Computed values

| crystal | space group | system | functional | remark | result |
|---|---|---|---|---|---|
| β-Si3N4 | P63/m | P on Si's site next to interstitial O, net spin 1 μB at charge 0 and 0 μB at charge -1 | hybrid DFT (HSE06) | it has rearranged away from the named sites; such barriers missed their lab check, and real ones can be far lower | classical hole trapping barrier from configuration-coordinate potential energy curves, defect charge -1 before capture 0.22 eV; Marcus hole-capture barrier, q = -1 0.14 eV |
| ordered Hf0.5Zr0.5O2 | Pc, No. 7 | Rh incorporated on the Hf sublattice, μ_tot(q = -3) = 0 μB, μ_tot(q = -4) = 1 μB, q = -3 in a metastable atomic configuration | DFT (r2SCAN) | it has rearranged away from the named sites; one charge is never the lowest (negative U); such barriers missed their lab check, and real ones can be far lower | height of the crossing point above the initial-state minimum in the configuration coordinate diagram, electron capture at q = -3 0.10 eV |